formula, symmetry, case, theory, result
zinc-blende indium arsenide, "F-43m, No. 216", "Mg substituting for In, x_Mg = 12.5%", DFT (PBE), "unit cell dimension a 6.150 Å; doped-site bond distance d_avg, averaged over the 4 nearest neighbours 2.610 Å; volumetric strain based on volume per atom -1.156 %"
KCl, -, "(110) film, about 8 Å thick", DFT (PBEsol), calculated band gap 4.1 eV